Simulation summary

We ran PBE on a (001)-oriented surface of HfZr2N3 (space group #71) (9.6-Å-thick slab) and found that its electronic density of states near the Fermi level (within about 0.2 eV) is 0.351 states/eV per atom.